DFT results

* Si-H bond cleavage in SiH(GeH₃)(OH)-H (SiGe cluster model) by aqueous OH⁻, associative alternative to the lowest reaction path identified, at 1 M etchant with 3 more explicit waters: r²SCAN-D4/SMD//B3LYP-D4 (remark: this method missed its lab check) effective activation Gibbs energy at 25 °C (maximum rise above the lowest preceding minimum, reactants included) 54.4 kJ/mol
* Si-N bond breaking in silicon nitride (modeled by the cluster SiF₃-N(SiH₃)₂) by H2O with assistance from F⁻ in aqueous solution, extra explicit waters: 3, etchant: 1 M, mechanism: associative: ωB97M-V/C-PCM//B3LYP-D4 (remark: this method missed its lab check; another of the molecules may react from a side branch more easily; ωB97M-V's Si-N barriers are far below those from measured etch rates) effective activation Gibbs energy at 25 °C (maximum rise above the lowest preceding minimum, reactants included) 62.5 kJ/mol
* F⁻ attack on the Si-Si bond of Si(OH)₃-Si(OH)₃ in aqueous solution (silicon cluster model), extra explicit waters: 3, etchant: 1 M, mechanism: associative: r²SCAN-D4/SMD//B3LYP-D4 (remark: this method missed its lab check) effective activation Gibbs energy at 25 °C (maximum rise above the lowest preceding minimum, reactants included) 77.0 kJ/mol, log10(k_Eyring/s⁻¹) per bond at 25 °C with 1 mol/L etchant -0.7
* Si–Si scission by aqueous NH₄⁺/HF₂⁻ in Si(SiH₃)₃-SiH₃ (Si cluster model), 3 additional explicit water molecules, 1 M preassociated etchant, direct pathway without adduct formation: PBE0-D3(BJ)/SMD//B3LYP-D4 (remark: this method missed its lab check) effective activation Gibbs energy at 25 °C (maximum rise above the lowest preceding minimum, reactants included) 145.7 kJ/mol, per-bond log10 TST rate (rate in s⁻¹) for 1 M preassociated etchant at T = 25 °C -12.7
* aqueous-phase scission of the vanadium–oxygen bond in VO(OH)₂-OVO(OH)₂ (a molecular model for V₂O₅) by the HF₂⁻ ion, 3 additional explicit water molecules, 1 M etchant, pathway in which the metal first binds the incoming group: LC-ωPBE-D3(BJ)/SMD//B3LYP-D4 (remark: this method missed its lab check; the metal has fewer neighbors than in many solids, so may react far more easily than its film; the metal may hold too few waters; ωB97M-V's barriers on metals are below measured ones; forms with a further bridge, which can be much lower, were left out) effective activation Gibbs energy at 25 °C (maximum rise above the lowest preceding minimum, reactants included) 35.9 kJ/mol, log10(k_Eyring/s⁻¹) per bond at 25 °C with 1 mol/L etchant 6.5
* aqueous-phase reaction of H2O with SiH₂(SiH₃)-SiH₃ (Si cluster model) that breaks the Si-Si bond, no further explicit waters, etchant at 1 mol/L, direct path with no adduct: LC-ωPBE-D3(BJ)/SMD//B3LYP-D4 (remark: this method missed its lab check) effective activation Gibbs energy at 25 °C (maximum rise above the lowest preceding minimum, reactants included) 193.2 kJ/mol, base-10 logarithm of the per-bond Eyring rate (s⁻¹) in neat water at 25 °C -21.0
* H₂O₂-mediated Zr–O bond scission in the ZrO₂ model cluster ZrF₃-OZr(OH)₃ in water without cleavage of the etchant's O–O bond, 3 additional explicit water molecules, 1 M etchant, pathway in which the metal first binds the incoming group: ωB97M-V/C-PCM//B3LYP-D4 (remark: this method missed its lab check; the metal has fewer neighbors than in many solids, so may react far more easily than its film; the metal may hold too few waters; ωB97M-V's barriers on metals are below measured ones; forms with a further bridge, which can be much lower, were left out) effective activation Gibbs energy at 25 °C (maximum rise above the lowest preceding minimum, reactants included) 64.0 kJ/mol, log10(k_Eyring/s⁻¹) per bond at 25 °C with 1 mol/L etchant 1.6
* aqueous oxidation of the Si-Si bond of Si(OH)3-SiH2BH3⁻ (a cluster model of boron-doped silicon) by H2O2, microsolvated by 3 additional waters, 1 mol/L etchant, concerted oxidation: ωB97M-V/C-PCM//B3LYP-D4 (remark: this method missed its lab check; another saddle is lower in this method) effective activation Gibbs energy at 25 °C (maximum rise above the lowest preceding minimum, reactants included) 130.2 kJ/mol, log10(k_Eyring/s⁻¹) per bond at 25 °C with 1 mol/L etchant -10.0